Computed values

Crystal & Space group & System & Theory & Remark & Result \\
\hline
N vacancy in the near-interface region of Si$_{3}$N$_{4}$ on polar-face GaN & - & d = 1.4 Å into GaN, interface 1: Ga-polar GaN(0001)/Si$_{3}$N$_{4}$ & HSE06 & one site in one model; a lower state of another sort isn't counted; this method missed its lab check & transition level above valence band of GaN (0/-1) 3.20 eV \\
layered hexagonal (held flat) Zn0.67Mg0.33O with Ce on 4.17% of the cation sites and compensating vacancies on 4.17% of the cation sites & - & stress-free, one quasi-random Zn28Mg16Ce2O48 cell & HSE06 on r²SCAN+rVV10 geometries & not checked against measurements & highest filled level relative to the wurtzite phase's (aligned at the anions) 0.20 eV; lowest empty level relative to the wurtzite phase's (aligned at the anions) 0.08 eV \\
an N vacancy with added 2 H near the interface of Al2O3 on GaN(0001) & - & 4.1 Å into the GaN from interface 1, the Ga face, (0001), of GaN against Al2O3 & TASK & one site in one model; a metastable level in HSE06; the same calculation in HSE06 missed its lab check & transition level above valence band of GaN (+3/+2) 1.40 eV; transition level above valence band of GaN (+1/0) 3.00 eV; transition level above valence band of GaN (0/-1) 2.55 eV \\
Ca-Ge co-doped h-BN-like AlN (16.7% Ca, 16.7% Ge of cation sites), constrained to be planar & - & unstressed, disorder represented by a single Al$_{32}$Ca$_{8}$Ge$_{8}$N$_{48}$ quasirandom cell & r²SCAN+rVV10 & - & volume per cation site 21.73 Å³; c/a ratio 1.277 \\
anatase TiO2 (I41/amd) with Cl on 1.56% of the O sites (9.1×10²⁰ cm⁻³) & - & periodic array of neutral dopants, at the undoped r2SCAN lattice, site symmetry m, no spin-orbit coupling & r²SCAN & the same calculation in HSE06 missed its lab check; another form is close in energy, and other methods may prefer it & optical effective mass (undoped host with as many electrons in rigid bands) 0.878 m_e; unscreened plasma energy (undoped host with as many electrons in rigid bands) 1.20 eV \\
4H-carborundum & P6$_{3}$mc & complex of a titanium-for-silicon substitution and a beryllium-for-silicon substitution, global-minimum configuration found for each charge state & HSE06 & not checked against measurements & lowest principal value of the elastic dipole (positive if it expands the crystal) (charge -1, Fermi level at the valence band top) 4.5 eV; middle principal value of the elastic dipole (positive if it expands the crystal) (charge -1, Fermi level at the valence band top) 7.4 eV; highest principal value of the elastic dipole (positive if it expands the crystal) (charge -1, Fermi level at the valence band top) 8.7 eV \\
amorphous InZnO_x (In/Zn = 2/1) & - & Zn atom (bonded to 4 O; to 5 O without the defect; 2.41 Å from the defect) at an O vacancy holding one H (charge +1; as H on metal; the missing O was bonded to 1 In and 2 Zn; nearest metals Zn at 1.9 Å, In at 1.9 Å, Zn at 2.4 Å, In at 3.4 Å and In at 3.5 Å) & r²SCAN & such values missed their lab check; a learned potential made the glass; the sign means little, as η is near 1 & quadrupole coupling C_Q of ⁶⁷Zn 24.9 MHz; field-gradient asymmetry η 0.98 \\
amorphous GaZnO_x (Ga/Zn = 1/1) & - & O atom (bonded to 2 Ga and 1 Zn; to 2 Ga and 2 Zn without the defect; 1.90 Å from the defect) at interstitial H (charge +1; as a hydroxyl; nearest metals Zn at 2.5 Å, Ga at 2.5 Å, Zn at 2.5 Å, Zn at 2.6 Å and Ga at 2.8 Å) & r²SCAN & not checked against measurements; a learned potential made the glass; includes a lasting rearrangement of the glass; without the cell's charged background, about 0.2 eV higher per unit of positive charge; with the core hole its sign may differ & initial-state O 1s binding-energy shift (relative to its element's mean in the defect-free film) 0.32 eV; initial-state O 1s binding-energy shift (relative to the same atom without the defect) 0.12 eV \\